Computed values

At the ωB97M-V/SMD//B3LYP-D4 level, aqueous Si-Ge scission with F⁻ as the etching species (Si(GeH3)(OH)2-GeH3 cluster for SiGe) (etchant at 1 mol/L, no additional explicit waters, associative path) (remark: this method missed its lab check; with so few waters the separated reactants lie too high, so the etchant seems too reactive) shows a G_rel of the reactant complex (RC) at 25 °C, with the infinitely separated reactants set to zero of -38.2 kJ mol⁻¹, a ΔG of TS1 for Si-F bond formation at 25 °C with respect to the separate reactants of -20.7 kJ mol⁻¹, a Gibbs energy change from the separated reactants to the first intermediate (adduct) at 25 °C of -57.9 kJ mol⁻¹, a relative Gibbs energy ΔG of INT2 (bond cleaved, incoming group bound to the central atom, 25 °C, separated reactants as zero) of -74.8 kJ mol⁻¹, a ΔG‡ for H transfer via TS3 measured from the separated reactants at 25 °C of -58.1 kJ mol⁻¹ and a Gibbs free energy of the product complex relative to the separated reactants at 25 °C of -128.8 kJ mol⁻¹.

At the LC-ωPBE-D3(BJ)/SMD//B3LYP-D4 level, the Si–Si cleavage step in silicon wet etching by aqueous OH⁻ with N(CH3)4⁺ (cluster model SiH(SiH3)(OH)-SiH3) (3 more waters included explicitly, 1 mol dm⁻³ etchant with its components already associated, proceeds associatively) (remark: this method missed its lab check) shows a G_rel of the reactant complex (RC) at 25 °C, with the infinitely separated reactants set to zero of -18.5 kJ mol⁻¹, a free energy of TS1 (Si–O formation with H transfer) relative to the isolated reactants at 25 °C of 34.7 kJ mol⁻¹, a Gibbs energy change from the separated reactants to the first intermediate (adduct) at 25 °C of 11.0 kJ mol⁻¹, a G_rel of the second TS (Si–Si bond rupture, 25 °C, zero at the isolated reactants) of 26.5 kJ mol⁻¹, a relative Gibbs energy ΔG of INT2 (bond cleaved, incoming group bound to the central atom, 25 °C, separated reactants as zero) of 5.5 kJ mol⁻¹ and a ΔG‡ for H transfer via TS3 measured from the separated reactants at 25 °C of 4.3 kJ mol⁻¹.

According to ωB97M-V/SMD//B3LYP-D4, H3O⁺-assisted hydrolysis of Ge(OGeH3)(OH)2–OGeH3 (a cluster mimicking GeO2) at the Ge–O bond in water (3 additional explicit H₂O, etchant at 1 mol L⁻¹, associative reaction path) (remark: this method missed its lab check; probably too high, as the hydronium must stay beside the bond) has a G_rel of the reactant complex (RC) at 25 °C, with the infinitely separated reactants set to zero of 20.5 kJ mol⁻¹, a free energy of TS1 (Ge–O formation with H transfer) relative to the isolated reactants at 25 °C of 38.5 kJ mol⁻¹, a Gibbs energy change from the separated reactants to the first intermediate (adduct) at 25 °C of 32.5 kJ mol⁻¹, a Gibbs free energy change from the separated reactants to the second intermediate, an adduct, at 25 °C of 45.7 kJ mol⁻¹, a G(TS3, Ge-O breaking) − ΣG(isolated reactants) at 25 °C of 47.3 kJ mol⁻¹ and a Gibbs free energy of the product complex relative to the separated reactants at 25 °C of 30.0 kJ mol⁻¹.

According to ωB97M-V/SMD//B3LYP-D4, the aqueous cleavage of the Si-O bond of Si(OH)3-OSi(OSiH3)3 (a cluster model of SiO2) by OH⁻ (3 further explicit waters, etchant at 1 mol/L, associative path) (remark: this method missed its lab check) has a G_rel of the reactant complex (RC) at 25 °C, with the infinitely separated reactants set to zero of -16.9 kJ mol⁻¹, a free energy of TS1 (Si–O formation with H transfer) relative to the isolated reactants at 25 °C of 35.3 kJ mol⁻¹, a G_rel of the intermediate (adduct, 25 °C, separated reactants as reference) of 0.5 kJ mol⁻¹, a relative free energy of TS2 at 25 °C (Si-O cleavage, separated reactants taken as zero) of 17.6 kJ mol⁻¹ and a Gibbs free energy of the product complex relative to the separated reactants at 25 °C of -14.4 kJ mol⁻¹.